DFT results

Crystal & Space group & Case & Theory & Remark & ε$_{s}$ & measured \\
\hline
Th$_{2}$NAsO & P3m1 & under biaxial strain of +1% in the (0001) plane & PBEsol & doubtful & 26 & - \\
LiNbO3-type magnesium titanium trioxide & - & biaxially strained by +2% in the (10-10) plane, cell otherwise fixed & PBEsol & - & 24 & unstrained MgTiO3 (R-3): static permittivity 17 \\
Rb2CdCl2Br2 & I4/mmm & - & r²SCAN+D3(BJ)-ATM & - & 8 & - \\
IrPTe & P2$_{1}$3 & - & r²SCAN+D3(BJ)-ATM & - & 20 & - \\